Calculated properties

crystal; functional; remark; log10 of the desorption rate constant in s⁻¹ at 200 °C; log10 of the desorption rate constant in s⁻¹ at 300 °C; log10 of the desorption rate constant in s⁻¹ at 400 °C
cyclo[C(CHCH3)CHCHCHCH](ads) on NiSi2(111), Si-terminated; detailed balance with unit sticking on rev-vdW-DF2; this method missed its lab check on binding energies; -4.0; 0.0; 2.8